Simulation summary

With PBEsol on rescaled r2SCAN geometries, we obtain for the B-F pair (interstitial B and F off-centre on a vacant Mo site) in Mo (Im-3m) (108-site supercell) (remark: not checked against measurements; may include binding to the vacancy beside F; the interaction reaches far, so further shells and periodic images may matter; only an order of magnitude, with no vibrational entropy) a log10 of the equilibrium association constant K = [XY]/([X][Y]) in dilute solution at 100 °C (pair and free-solute concentrations per host atom) of 26.8 and a log10 of the equilibrium association constant K = [XY]/([X][Y]) in dilute solution at 400 °C (pair and free-solute concentrations per host atom) of 14.8. Calculations on a wurtzite AlN(0001) capacitor with short-circuited Pt(111) electrodes (8 cation planes thick, fcc Pt strained to fit the film, single domain, with 1/3 F added for each outermost cation at its top interface, polarized away from the top interface, planes counted from the interface that the polarization points away from) with r2SCAN+rVV10 (remark: not checked against measurements; an interface reacted) yield a layer-resolved density of states at E_F for cation layer 1 of 0.0037 per eV per cation, a layer-resolved density of states at E_F for cation layer 2 of 0.00071 per eV per cation, a layer-resolved density of states at E_F for cation layer 3 of 6.5e-05 per eV per cation, a layer-resolved density of states at E_F for cation layer 4 of 1.2e-05 per eV per cation, a layer-resolved density of states at E_F for cation layer 5 of 4.4e-05 per eV per cation and a layer-resolved density of states at E_F for cation layer 6 of 0.00031 per eV per cation.